- CoScC₂ [P4/nmm, tetragonal], (100) surface, 11.6 Å film: DFT-LDA workfunction 3.9 eV